Calculated properties

Task: estimate the r²SCAN+U+rVV10 result for MnPdO4 (space group C2/m).
Answer: rms atomic displacement of manganese per Cartesian direction at 298 K 0.073 Å, rms atomic displacement of palladium per Cartesian direction at 298 K 0.070 Å and rms atomic displacement of oxygen per Cartesian direction at 298 K 0.082 Å

Task: estimate the r2SCAN result for Ca3P6O6N8 (space group P-3).
Answer: optical dielectric constant 3.56, ionic dielectric constant 25.7, index of refraction 1.89, double refraction 0.081, below-gap reflectance 0.094 and electronic contribution to the polarizability 29.0 Å³ per formula unit

Task: estimate the r2SCAN result for DyRh2Si2 (space group I4/mmm).
Answer: ħω_max 56 meV

Q: What does r²SCAN+rVV10 give for Mn2PtS6 (space group C2/m)?
A: The average vibrational frequency of the manganese atoms is 230 cm-1, the average vibrational frequency of the platinum atoms is 148 cm-1 and the average vibrational frequency of the sulfur atoms is 270 cm-1.